Computed values

We ran r2SCAN with HSE06 band edges on antisite Ge on the S sublattice in tetragonal Ag2BeGeS4 (space group I-4, #82) and found that its (2-/-) defect level above the top of the valence band is 2.63 eV and its (2-/-) defect level below the bottom of the conduction band is 0.03 eV.
We ran PBE0 on an O self-interstitial adjacent to S at the O position in monoclinic hafnium dioxide (space group P21/c, #14) (remark: S_O–O_i(+6) has rearranged away from the named sites; S_O–O_i(+6) may not be converged; the host may rearrange around S_O(+6); S_O(+6) may not be converged) and found that its pairing energy (S_O[6+] + O_i[0] -> (S_O-O_i)[6+], energy released on pairing) is 3.35 eV.
When a self-trapped hole in YZnPO (space group R-3m) is calculated with DFT (r2SCAN) (remark: no self-trapped carrier was found), the polaron binding energy is 0.00 eV.
We ran hybrid DFT (HSE06) on a Pr self-interstitial in monoclinic Pr2(HPO3)3·H2O (space group P21/c, #14) (remark: 4f levels left out) and found that its (-/0) defect level above the top of the valence band is 5.16 eV, its (-/0) defect level below the bottom of the conduction band is 2.27 eV, its (2-/-) defect level above the top of the valence band is 5.71 eV, its (2-/-) defect level below the bottom of the conduction band is 1.71 eV, its (3-/2-) defect level above the top of the valence band is 5.74 eV and its (3-/2-) defect level below the bottom of the conduction band is 1.69 eV.
We ran r2SCAN with HSE06 band edges on F on O's site in orthorhombic Y2W3O12 (space group Pbcn) (site 8d at 0.24 0.18 0.48, in the growth that favours it most) and found that its formation energy in the +1 charge state with the Fermi level at the valence band maximum is -1.93 eV, its formation energy in the 0 charge state with the Fermi level at the valence band maximum is 2.33 eV and its formation energy in the -1 charge state with the Fermi level at the valence band maximum is 7.62 eV.
When a (011) slab of orthorhombic barium lanthanum silver telluride (BaLaAgTe3) (space group Cmcm, #63) (Ag-terminated, with Te beneath) is calculated with r2SCAN+rVV10, the shift of the outer Ag atoms toward the vacuum, relative to the slab midplane is -0.39 Å.
When Ge_i diffusion in ordered crystalline indium gallium zinc oxide (charge state +4) is calculated with hybrid DFT (HSE06) (remark: In r2SCAN a form with the displaced host atom further from the guest, or the host further rearranged, lies up to 0.9 eV below the lowest compact form), the ΔE_m ([0 1 0] direction) is 1.28 eV.
When S on N's site in P2N6H10S (space group P21/c) (site 4e at 0.17 0.62 0.68, in equilibrium with the phases into which the crystal would decompose) is calculated with r2SCAN+rVV10 with HSE06 band edges, the formation energy in the +1 charge state with the Fermi level at the valence band maximum is -0.17 eV, the formation energy in the 0 charge state with the Fermi level at the valence band maximum is 2.16 eV and the formation energy in the -1 charge state with the Fermi level at the valence band maximum is 5.17 eV.
When a randomly mixed alloy of Sr2V0.875Sn0.125O4 (space group I4/mmm, #139) is calculated with r2SCAN+U, the mean abs. μ_spin in V spheres is 0.77 μ_B.
We ran r2SCAN on a learned potential's paths on Zn migration by the vacancy mechanism in Zn3WN4 (space group Pmn21) (charge: 2, path: the easiest) and found that its migration barrier is 1.21 eV.
When a Sb vacancy defect in triclinic RbSbS2 (space group P-1, #2) (site 2i at 0.31 0.42 0.85, in the growth that favours it most) is calculated with r2SCAN+rVV10 with HSE06 band edges (remark: further charges may be stable), the formation energy in the +3 charge state with the Fermi level at the valence band maximum is -0.25 eV, the formation energy in the +1 charge state with the Fermi level at the valence band maximum is -0.02 eV, the formation energy in the -1 charge state with the Fermi level at the valence band maximum is 2.25 eV and the formation energy in the -3 charge state with the Fermi level at the valence band maximum is 5.56 eV.
When a Ga vacancy defect in triclinic ZnGa3ON3 (space group P1, #1) (site 1a at 0.5 0.0 0.51) is calculated with r2SCAN with HSE06 band edges (remark: further charges may be stable), the (2-/-) defect level above the top of the valence band is 2.08 eV and the (2-/-) defect level below the bottom of the conduction band is 0.53 eV.